{"formula": "bulk SnO₂ (P42/mnm) in which Sb substitutes for 4.17 mol% of the Sn (dopant density 1.1×10²¹ cm⁻³)", "case": "periodically repeated neutral dopants, lattice constants fixed at the undoped r2SCAN values, no SOC", "xc": "LAK on r²SCAN geometries", "remark": "the same calculation in HSE06 missed its lab check", "optical effective mass along c (undoped host with as many electrons in rigid bands) [m_e]": 0.358, "optical effective mass perpendicular to c (undoped host with as many electrons in rigid bands) [m_e]": 0.439}
{"formula": "O-doped GaN (P63mc, 2.08% of N sites substituted, 9.2×10²⁰ cm⁻³)", "case": "periodically repeated neutral dopants, lattice constants fixed at the undoped r2SCAN values, no SOC", "xc": "HSE06 on r²SCAN geometries", "remark": "this method missed its lab check", "optical effective mass along c (undoped host with as many electrons in rigid bands) [m_e]": 0.376, "optical effective mass perpendicular to c (undoped host with as many electrons in rigid bands) [m_e]": 0.423}
{"formula": "4H-SiC (P63mc) with a substitutional B concentration of 1.0×10²¹/cm³ (2.08% of Si lattice sites)", "case": "neutral impurity under periodic boundary conditions, hexagonal-layer site surrounded by 4 C, site-symmetry group 3m, cell held at the undoped r2SCAN lattice, without spin-orbit coupling", "xc": "TASK on r²SCAN geometries", "remark": "the same calculation in HSE06 missed its lab check; another form is close in energy, and other methods may prefer it", "optical effective mass along c (undoped host with as many holes in rigid bands) [m_e]": 0.942, "optical effective mass perpendicular to c (undoped host with as many holes in rigid bands) [m_e]": 1.07}
{"formula": "As-doped 2H-WS₂ (P63/mmc) with 2.08% of S sites substituted (7.7×10²⁰ cm⁻³)", "case": "bulk layered material, ordered neutral dopants, lattice constants fixed at pristine r2SCAN+rVV10 values, SOC neglected", "xc": "HSE06 on r²SCAN+rVV10 geometries", "remark": "this method missed its lab check", "optical effective mass along c (undoped host with as many holes in rigid bands) [m_e]": 0.889, "optical effective mass perpendicular to c (undoped host with as many holes in rigid bands) [m_e]": 0.682}
{"formula": "SnO₂ (space group P42/mnm) with 1.04% of the O atoms replaced by Cl (5.7×10²⁰ cm⁻³)", "case": "periodically arranged neutral dopants, cell fixed to the undoped r2SCAN one, site point group mm2, spin-orbit interaction omitted", "xc": "r2SCAN meta-GGA", "remark": "the same calculation in HSE06 missed its lab check; another form is close in energy, and other methods may prefer it", "optical effective mass along c (undoped host with as many electrons in rigid bands) [m_e]": 0.303, "optical effective mass perpendicular to c (undoped host with as many electrons in rigid bands) [m_e]": 0.369}
{"formula": "hexagonal ZnO (P63mc) with F substituting for 6.25% of the O atoms (2.6×10²¹ cm⁻³)", "case": "periodically repeated neutral dopants, lattice constants fixed at the undoped r2SCAN values, no SOC", "xc": "LAK on r²SCAN geometries", "remark": "the same calculation in HSE06 missed its lab check", "optical effective mass along c (undoped host with as many electrons in rigid bands) [m_e]": 0.567, "optical effective mass perpendicular to c (undoped host with as many electrons in rigid bands) [m_e]": 0.586}
{"formula": "Zn-doped GaN (P63mc, 2.08% of Ga sites substituted, 9.2×10²⁰ cm⁻³)", "case": "periodically repeated neutral dopants, lattice constants fixed at the undoped r2SCAN values, no SOC", "xc": "TASK on r²SCAN geometries", "remark": "the same calculation in HSE06 missed its lab check", "optical effective mass along c (undoped host with as many holes in rigid bands) [m_e]": 1.43, "optical effective mass perpendicular to c (undoped host with as many holes in rigid bands) [m_e]": 1.40}
{"formula": "InGaZnO4 (R3m) with Nb on 11.1% of the Zn sites (1.4×10²¹ cm⁻³)", "case": "crystal with Ga and Zn in separate layers, periodic array of neutral dopants, at the undoped r2SCAN lattice, no spin-orbit coupling", "xc": "LAK on r²SCAN geometries", "remark": "the same calculation in HSE06 missed its lab check", "optical effective mass along c (undoped host with as many electrons in rigid bands) [m_e]": 0.518, "optical effective mass perpendicular to c (undoped host with as many electrons in rigid bands) [m_e]": 0.444}
{"formula": "Zr-doped InGaZnO₄ (R3m, 6.25% of Ga sites, 7.7×10²⁰ cm⁻³)", "case": "layered Ga/Zn ordering, periodically repeated neutral impurities, r2SCAN lattice of the pure host crystal, spin-orbit coupling not included", "xc": "TASK on r²SCAN geometries", "remark": "the same calculation in HSE06 missed its lab check", "optical effective mass along c (undoped host with as many electrons in rigid bands) [m_e]": 0.414, "optical effective mass perpendicular to c (undoped host with as many electrons in rigid bands) [m_e]": 0.396}
{"formula": "P-4m2 Si₃Ge doped with 1.5×10²¹ cm⁻³ Sb (4.17% of the Si sites)", "case": "ordered alloy, periodic array of neutral dopants, site beside 2 Si and 2 Ge, at the undoped r2SCAN lattice, site symmetry mm2, no spin-orbit coupling", "xc": "r2SCAN meta-GGA", "remark": "the same calculation in HSE06 missed its lab check; another form is close in energy, and other methods may prefer it", "optical effective mass along c (undoped host with as many electrons in rigid bands) [m_e]": 0.491, "optical effective mass perpendicular to c (undoped host with as many electrons in rigid bands) [m_e]": 0.447}
{"formula": "Al-doped ZnO (P63mc, 2.08% of Zn sites substituted, 8.8×10²⁰ cm⁻³)", "case": "periodically repeated neutral dopants, lattice constants fixed at the undoped r2SCAN values, no SOC", "xc": "HSE06 on r²SCAN geometries", "remark": "this method missed its lab check", "optical effective mass along c (undoped host with as many electrons in rigid bands) [m_e]": 0.408, "optical effective mass perpendicular to c (undoped host with as many electrons in rigid bands) [m_e]": 0.425}
{"formula": "InGaZnO4 (R3m) with Sb on 11.1% of the Zn sites (1.4×10²¹ cm⁻³)", "case": "crystal with Ga and Zn in separate layers, periodic array of neutral dopants, at the undoped r2SCAN lattice, no spin-orbit coupling", "xc": "LAK on r²SCAN geometries", "remark": "the same calculation in HSE06 missed its lab check", "optical effective mass along c (undoped host with as many electrons in rigid bands) [m_e]": 0.518, "optical effective mass perpendicular to c (undoped host with as many electrons in rigid bands) [m_e]": 0.444}
{"formula": "ZnO (P63mc) with F on 2.08% of the O sites (8.8×10²⁰ cm⁻³)", "case": "periodic array of neutral dopants, at the undoped r2SCAN lattice, no spin-orbit coupling", "xc": "HSE06 on r²SCAN geometries", "remark": "this method missed its lab check", "optical effective mass along c (undoped host with as many electrons in rigid bands) [m_e]": 0.408, "optical effective mass perpendicular to c (undoped host with as many electrons in rigid bands) [m_e]": 0.425}
{"formula": "Nb-doped 2H-MoTe₂ (P63/mmc) with 3.12% of Mo sites substituted (4.1×10²⁰ cm⁻³)", "case": "bulk layered material, ordered neutral dopants, lattice constants fixed at pristine r2SCAN+rVV10 values, SOC neglected", "xc": "TASK on r²SCAN+rVV10 geometries", "remark": "the same calculation in HSE06 missed its lab check", "optical effective mass along c (undoped host with as many holes in rigid bands) [m_e]": 1.79, "optical effective mass perpendicular to c (undoped host with as many holes in rigid bands) [m_e]": 0.926}
{"formula": "2H-WS2 (P63/mmc) with Nb on 4.17% of the W sites (7.7×10²⁰ cm⁻³)", "case": "bulk layered crystal, periodic array of neutral dopants, at the undoped r2SCAN+rVV10 lattice, no spin-orbit coupling", "xc": "LAK on r²SCAN+rVV10 geometries", "remark": "the same calculation in HSE06 missed its lab check", "optical effective mass along c (undoped host with as many holes in rigid bands) [m_e]": 0.933, "optical effective mass perpendicular to c (undoped host with as many holes in rigid bands) [m_e]": 0.716}
{"formula": "2H-WS₂ (P63/mmc) containing 2.3×10²¹ cm⁻³ substitutional Cl_S defects (6.25% of S sites)", "case": "bulk layered material, ordered neutral dopants, lattice constants fixed at pristine r2SCAN+rVV10 values, SOC neglected", "xc": "r²SCAN on r²SCAN+rVV10 geometries", "remark": "the same calculation in HSE06 missed its lab check", "optical effective mass along c (undoped host with as many electrons in rigid bands) [m_e]": 0.756, "optical effective mass perpendicular to c (undoped host with as many electrons in rigid bands) [m_e]": 0.600}
{"formula": "N-doped 2H-WS₂ (P63/mmc) with 1.56% of S sites substituted (5.7×10²⁰ cm⁻³)", "case": "bulk layered material, ordered neutral dopants, lattice constants fixed at pristine r2SCAN+rVV10 values, SOC neglected", "xc": "TASK on r²SCAN+rVV10 geometries", "remark": "the same calculation in HSE06 missed its lab check", "optical effective mass along c (undoped host with as many holes in rigid bands) [m_e]": 0.914, "optical effective mass perpendicular to c (undoped host with as many holes in rigid bands) [m_e]": 0.675}
{"formula": "InGaZnO₄ (R3m) containing 1.4×10²¹ cm⁻³ of Hf_Zn defects (11.1% of Zn sites)", "case": "layered Ga/Zn ordering, periodically repeated neutral impurities, r2SCAN lattice of the pure host crystal, spin-orbit coupling not included", "xc": "TASK on r²SCAN geometries", "remark": "the same calculation in HSE06 missed its lab check", "optical effective mass along c (undoped host with as many electrons in rigid bands) [m_e]": 1.08, "optical effective mass perpendicular to c (undoped host with as many electrons in rigid bands) [m_e]": 0.531}
{"formula": "ZnO (P63mc) with Ga on 2.78% of the Zn sites (1.2×10²¹ cm⁻³)", "case": "periodic array of neutral dopants, at the undoped r2SCAN lattice, no spin-orbit coupling", "xc": "TASK on r²SCAN geometries", "remark": "the same calculation in HSE06 missed its lab check", "optical effective mass along c (undoped host with as many electrons in rigid bands) [m_e]": 0.447, "optical effective mass perpendicular to c (undoped host with as many electrons in rigid bands) [m_e]": 0.467}
{"formula": "hexagonal ZnO (P63mc) with Br substituting for 6.25% of the O atoms (2.6×10²¹ cm⁻³)", "case": "periodically repeated neutral dopants, lattice constants fixed at the undoped r2SCAN values, no SOC", "xc": "r2SCAN meta-GGA", "remark": "the same calculation in HSE06 missed its lab check", "optical effective mass along c (undoped host with as many electrons in rigid bands) [m_e]": 0.570, "optical effective mass perpendicular to c (undoped host with as many electrons in rigid bands) [m_e]": 0.592}
{"formula": "heavily antimony-doped 4H-SiC (P6_3mc) with 0.781% silicon-site substitution (3.8×10²⁰ cm⁻³)", "case": "neutral impurity under periodic boundary conditions, hexagonal-layer site surrounded by 4 C, site-symmetry group 3m, cell held at the undoped r2SCAN lattice, without spin-orbit coupling", "xc": "r2SCAN meta-GGA", "remark": "the same calculation in HSE06 missed its lab check; another form is close in energy, and other methods may prefer it", "optical effective mass along c (undoped host with as many electrons in rigid bands) [m_e]": 0.450, "optical effective mass perpendicular to c (undoped host with as many electrons in rigid bands) [m_e]": 0.389}
{"formula": "heavily B-doped Si₃Ge (P-4m2) with 3.12% substitution on the Ge sublattice (3.8×10²⁰ cm⁻³)", "case": "ordered alloy, neutral dopants in a periodic supercell, undoped r2SCAN lattice parameters, without SOC", "xc": "TASK on r²SCAN geometries", "remark": "the same calculation in HSE06 missed its lab check", "optical effective mass along c (undoped host with as many holes in rigid bands) [m_e]": 0.293, "optical effective mass perpendicular to c (undoped host with as many holes in rigid bands) [m_e]": 0.296}
{"formula": "SnO₂ (space group P42/mnm) with 2.08% of the Sn atoms replaced by W (5.7×10²⁰ cm⁻³)", "case": "periodically repeated neutral dopants, lattice constants fixed at the undoped r2SCAN values, no SOC", "xc": "LAK on r²SCAN geometries", "remark": "the same calculation in HSE06 missed its lab check", "optical effective mass along c (undoped host with as many electrons in rigid bands) [m_e]": 0.309, "optical effective mass perpendicular to c (undoped host with as many electrons in rigid bands) [m_e]": 0.376}
{"formula": "InGaZnO4 (R3m) with Si on 25% of the Ga sites (3.1×10²¹ cm⁻³)", "case": "crystal with Ga and Zn in separate layers, periodic array of neutral dopants, at the undoped r2SCAN lattice, no spin-orbit coupling", "xc": "HSE06 on r²SCAN geometries", "remark": "this method missed its lab check", "optical effective mass along c (undoped host with as many electrons in rigid bands) [m_e]": 1.05, "optical effective mass perpendicular to c (undoped host with as many electrons in rigid bands) [m_e]": 0.532}